Within PBE, antifluorite Rb2S (Fm-3m) (-1% biaxial strain in the (001) plane) is found to have an E(ε) − E(0) of 1.497 meV/atom and a mean in-plane stress σ_∥ (positive = tensile) of -0.339 GPa.
Within PET-MAD-S 1.6 (machine-learned potential), GeN8Sn5 (Pm, no. 6) (remark: without LO-TO splitting) is found to have a highest-frequency Γ mode without LO–TO splitting of 817 1/cm.
Within LDA, Si4TiV (Amm2, no. 38) is found to have a D(E) averaged from about 0.2 eV below to about 0.2 eV above E_F of 0.497 states/eV per atom.
Within PET-OMat-S (machine-learned potential), HfZrV2Si4 (Pmm2) is found to have a volume per atom of 15.7 Å3/atom.
Within PBE, Hf3Pt (P63/mmc, no. 194) is found to have an E_form of -0.40 eV atom⁻¹.
Within PET-OMat-S (machine-learned potential), HfNZr (Cmmm, no. 65) (+2% strain along the [010] axis, no transverse cell relaxation) is found to have an E(ε) − E(0) of 5.534 meV/atom and a uniaxial stress σ (positive in tension) of 5.440 GPa.
Within PBEsol, a 2D sheet of GaIn3Se2Te2 (in-plane uniaxial ε = +2%, ⊥ shortest lattice translation) (remark: doubtful) is found to have a CBM depth below vacuum of 4.39 eV.
Within optB88-vdW, CoSiTi (P-62m, no. 189) is found to have a D(E) averaged from about 0.2 eV below to about 0.2 eV above E_F of 0.737 states/eV per atom.
Ni3O6Se (R3, no. 146) (+0.5% (10-10) biaxial strain) was studied in PBEsol (remark: not the ground state), where its volume per atom equals 9.6 Å3/atom.
As measured, CSi (phase not stated) has a formation enthalpy of -65.3 kJ/mol (298 K, marked uncertain). 19H-CSi was studied in PBE (remark: doubtful: it includes the strain energy of another functional's geometry), where its E_form equals -0.28 eV atom⁻¹.
Sc2InAl3N6 (Amm2) was studied in PET-OMAD-S (machine-learned potential), where its volume per atom equals 10.1 Å3/atom.
Within PBE, CrF12PtRb4 (R-3m, no. 166) is found to have a density of 3.985 g/cm3, a mean NN distance of 2.173 angstrom, an a-axis lattice constant of 6.219 angstrom, a cell parameter along the c axis of 30.48 angstrom and an average of the 12 shortest interatomic distances from the Rb site of 3.125 angstrom.
Within PBE, Fe6VSi4 (R-3m) is found to have a maximum site-projected spin moment of 1.720 Bohr magnetons.
Within PET-OMAD-S (machine-learned potential), CsW2S6 (Fd-3m) (remark: without LO-TO splitting) is found to have a highest-frequency Γ mode without LO–TO splitting of 466 1/cm.
Within SevenNet-l3i5 (machine-learned potential), CdSSe3Zn3 (R3m, no. 160) (-1% [1-100] uniaxial strain) is found to have a volume per atom of 24.2 Å3/atom.
Sr3Cr2O5F2 (I4/mmm) was studied in r2SCAN, where its net magnetic moment μ equals 0.00 μB per atom.
SnGeC2 (Cm) (+1% biaxial strain in the (001) plane) was studied in optB88-vdW, where its electron effective mass equals 0.18 m_0.
Within HSE06@PBE, BiCa4OP (I4mm, no. 107) (+1% (100) biaxial strain) is found to have a computed band-gap energy of 1.87 eV.
Cl5Cs2ISn (I4mm, no. 107) (-1.5% (100) biaxial strain) was studied in HSE06@PBE, where its computed minimum direct energy gap equals 2.589 eV.
Within PBEsol, CHf3N4Nb2 (R-3m, no. 166) is found to have a volume per atom of 11.2 Å3/atom.
Al2BaO6Pb (P4/mmm, no. 123) was studied in PW91, where its volume per atom equals 11.8 Å3/atom.
Within PBE, MoTe4W (P-6m2, no. 187) (remark: doubtful: it includes the strain energy of another functional's geometry) is found to have an E_form of -0.16 eV atom⁻¹.
Ni3RuSi8 (C2/m, no. 12) (at a pressure of 4.5 GPa) was studied in PBEsol, where its volume per atom equals 13.1 Å3/atom.
Within PBE, AlAsGa3P3 (Cm, no. 8) (+1.6% (001) biaxial strain) is found to have an E(ε) − E(0) of 3.990 meV/atom and a mean in-plane stress σ_∥ (positive = tensile) of 1.899 GPa.